Calculated properties

CoF₃ (#21) by r²SCAN+U → distance to the next valence band of its spin 0.06 eV
Sr2ZnReO6 (I4/m) by r²SCAN → absorption of a small sphere in water (400 to 700 nm) 1.2 μm²/μm³, absorption of a small sphere in water (700 to 1350 nm) 0.20 μm²/μm³
Li3VF6 (Pna21) by r²SCAN+U shifted to the HSE06 gap → onset of direct absorption at 1 per μm 7.17 eV, computed onset above band gap 3.49 eV, onset of direct absorption at 10 per μm 7.39 eV, direct absorption at 589 nm 0.00 per μm, efficiency of an ideal solar cell 0.5 μm thick by direct absorption 0.1 %
LaZn₂Ga₂ (#139) by r²SCAN → electrons per atom (filled shells, Ga 4s) 1.3, band centre from the Fermi level (filled shells, Ga 4s) -6.28 eV, electrons per atom (filled shells, Ga 4p) 2.5, band centre from the Fermi level (filled shells, Ga 4p) -2.94 eV
RuHBrCl₆ (#5) by r²SCAN+rVV10 → electron mass within layers 7.2 m_e, electron density of states mass 10 m_e, effective density of conduction states at 300 K 8.1e+20 per cm³, distance to the next conduction band of its spin 0.17 eV, hole mass 7.4 m_e, hole mass within layers 5.3 m_e
Tl₂CuAsO₄ (#4) by r²SCAN → elastic constant (C46) 1.0 GPa
AcRhF₇ (#4) by r²SCAN → mean spins with what they induce (Rh) 1 μB
Fe₂Pt₉Cu (#123) by r²SCAN → net magnetic moment 0.77 μB/atom
Sc₃Rh₄P₄ (#71) by r²SCAN → resistivity times mean free path along worst axis 43.9 ×10⁻¹⁶ Ω m²
Ge(TeO₃)₂ (#14) by r²SCAN → mean Bader charge (Ge) 2.57 e, mean Bader charge (Te) 2.42 e, mean Bader charge (O) -1.23 e
NaAc₂WO₆ (#148) by r²SCAN+U → electrons per atom (filled shells, Ac 6d) 1.1, band centre from the valence band top (filled shells, Ac 6d) -4.59 eV, electrons per atom (filled shells, Ac 5f) 0.4, band centre from the valence band top (filled shells, Ac 5f) -4.07 eV, electrons per atom (filled shells, W 5d) 3.2, band centre from the valence band top (filled shells, W 5d) -5.28 eV
SnIrSe (#14) by r²SCAN → distance to the next valence band 0.41 eV
Rb₂CrO₃ (#15) by r²SCAN+U shifted to the HSE06 gap → onset of direct absorption at 1 per μm 3.51 eV, computed onset above band gap 0.08 eV, onset of direct absorption at 10 per μm 4.59 eV, direct absorption at 589 nm 0.00 per μm, efficiency of an ideal solar cell 0.5 μm thick by direct absorption 0.8 %
C₆H₈FeKN₃O₁₀ (#13) by r²SCAN+U+rVV10 → mean field temperature 8.0 K, Curie Weiss temperature -9.5 K, magnon bandwidth 1.1 meV
CsNaNpTe₃ (#11) by r²SCAN+rVV10 → formation energy -1.16 eV/atom
Hf₂FeZn (#123) by r²SCAN → formation energy -0.21 eV/atom